* TiHf₂C₂O(110) surface (space group #139), thickness t = 9.1 Å: PBEsol mean distance to the nearest neighbour 2.142 Å, distance between the film's outermost nuclei 6.924 Å, shortest distance between two atoms 2.032 Å
* SnGeO4 (space group I41md), (110) surface, 9.4 Å film: PBE mean distance to the nearest neighbour 1.911 Å, distance between the film's outermost nuclei 9.107 Å, shortest distance between two atoms 1.824 Å